Simulation summary

Li2NbPO6 (space group No. 146) by SevenNet-l3i5 (machine-learned potential) → bulk modulus 84 GPa
ScGa2AlO6 (space group No. 146) by DFT (r2SCAN) → bulk modulus 219 GPa
KCdF3 (space group Pm-3m), on the lattice of KMnF3 by DFT (r2SCAN) → bulk modulus 127 GPa
RbFePBr (space group No. 9) by DFT-PBE (remark: doubtful) → bulk modulus 17 GPa
Ga3AlN2P2 (space group No. 156) by PET-MAD-S 1.6 (machine-learned potential) → bulk modulus 118 GPa
vacancy-ordered double perovskite Rb2SnCl6 (space group Fm-3m) by DFT (r2SCAN) → bulk modulus 15 GPa
hcp Ru (space group P63/mmc) by DFT-PBEsol → bulk modulus 350 GPa [measured: bulk modulus = 320.8 GPa (300 K)]
FeTaO2S2 (space group No. 10) by PET-OMat-S (machine-learned potential) → bulk modulus 111 GPa
CdHgZnTe3 (space group No. 156) by Stillinger-Weber (force field) → bulk modulus 46 GPa
FeCoPdNi (space group No. 99) by EAM (force field) → bulk modulus 167 GPa
WC-type ZrS by DFT-PBEsol → bulk modulus 154 GPa
Pb4SnSe3Te2 (space group No. 8) by GFN1-xTB (tight binding) → bulk modulus 96 GPa